Computed values

1. clean (111) surface of rhodium, C atom (bonded to 3 H and N; one of 2 alike) of intact adsorbed HNMe2, surface coverage 1.01 nm⁻²: PBEsol ΔSCF on r2SCAN+rVV10 geometries (remark: not checked against measurements) core-level C 1s binding-energy shift (relative to C bonded to 3 H and N in gaseous HNMe2, after adding the adsorbate-free surface's work function) -0.72 eV
2. amorphous HfO2 with a surface OH density of 6.7 nm⁻², C atom (bonded to 3 F and C; C-F 1.33 to 1.35 Å, C-C 1.54 Å) of intact adsorbed hexafluoroacetylacetone (enol), surface coverage 0.84 nm⁻²: r2SCAN ΔSCF on r2SCAN+rVV10 geometries (remark: not checked against measurements; one small patch, and a learned potential made the glass; at best metastable, as a reacted form is lower; a bond of the surface opens) core-level C 1s binding-energy shift (relative to C bonded to 3 F and C in gaseous Hhfac, 1.34, 1.34, 1.34 and 1.52 Å from its heavy neighbours) -1.99 eV, initial-state part of the C 1s shift (relative to C bonded to 3 F and C in gaseous Hhfac, 1.34, 1.34, 1.34 and 1.52 Å from its heavy neighbours) -0.83 eV, final-state (screening) part of the C 1s shift (relative to C bonded to 3 F and C in gaseous Hhfac, 1.34, 1.34, 1.34 and 1.52 Å from its heavy neighbours) -1.16 eV
3. SiO2(101) (α-cristobalite, single SiOH: 4.9 nm⁻²), C atom (bonded to 3 H and C; one of 4 alike) of intact adsorbed Ti(OEt)4, surface coverage 0.61 nm⁻²: PBEsol ΔSCF on r2SCAN+rVV10 geometries (remark: not checked against measurements) core-level C 1s binding-energy shift (relative to C bonded to 3 H and C in gaseous Ti(OEt)4) -0.46 eV
4. clean (111) surface of iridium, C atom (in C9H15Pt; bonded to 2 H and C, and to Ir of the surface) of the adsorbed product of the step Pt(MeCp)Me3 → C9H15Pt* + H* (Pt(MeCp)Me3 dissociates at a C-H bond of the ring's methyl), surface coverage 0.98 nm⁻²: r2SCAN ΔSCF on r2SCAN+rVV10 geometries (remark: not checked against measurements; the product may have lower forms) core-level C 1s binding-energy shift (relative to C bonded to 3 H and C in gaseous Pt(MeCp)Me3, after adding the adsorbate-free surface's work function) -1.47 eV, initial-state part of the C 1s shift (relative to C bonded to 3 H and C in gaseous Pt(MeCp)Me3, after adding the adsorbate-free surface's work function) 1.64 eV, final-state (screening) part of the C 1s shift (relative to C bonded to 3 H and C in gaseous Pt(MeCp)Me3, after adding the adsorbate-free surface's work function) -3.11 eV